Computed values

Q: What does r2SCAN meta-GGA give for a (021) slab of C49 zirconium disilicide?
A: The work function φ is 4.82 eV.
As measured, ZrSi2 (Cmcm) has a work function of 3.95 eV.

Task: estimate the r2SCAN meta-GGA result for a (110) slab of YRu [Pm-3m].
Answer: work function φ 3.77 eV

Q: What does DFT-LDA give for a (211) slab of fluorite-type PtSn2 [Fm-3m]?
A: The work function φ is 4.60 eV.

Task: estimate the vdW-DF3-opt2 result for a (001) slab of YAlC [Cmcm].
Answer: work function φ 3.81 eV

Q: What does r2SCAN meta-GGA give for a (105) slab of YTi4N5 [Immm]?
A: The work function φ is 2.13 eV.

Q: What does r2SCAN meta-GGA give for a (010) slab of ZrTi2S [Cmcm]?
A: The work function φ is 3.91 eV.

Task: estimate the r2SCAN meta-GGA result for the (10-17) surface of ZnAl [R-3m].
Answer: work function φ 4.11 eV

Task: estimate the DFT-LDA result for a (010) slab of Sc5As4Te [Immm].
Answer: work function φ 4.13 eV

Q: What does r2SCAN meta-GGA give for a (10-10) slab of Pt2GaSi2 [P63/mmc]?
A: The work function φ is 4.62 eV.

Task: estimate the r2SCAN meta-GGA result for the (10-11) surface of La3Ir2 [R-3].
Answer: work function φ 2.78 eV

Q: What does r2SCAN meta-GGA give for a (101) slab of MoSi2-type Ti2Zn?
A: The work function φ is 3.42 eV.

Q: What does DFT (PBEsol) give for the (01-15) surface of Zr4CN3 [R-3m]?
A: The work function φ is 3.12 eV.